With TM, we obtain for a (010) film of HfAuN (about 10 Å thick (on the ordered crystal's own axes)) a work function of 3.98 eV.